We ran DD-RSH-CAM on interstitial Mo in alpha-NbO2 (I41/a) (remark: this charge state isn't settled) and found that its shortest Mo–O separation, defect charge +4 is 2.08 angstrom and its shortest Mo–O separation, defect charge +2 is 2.07 angstrom.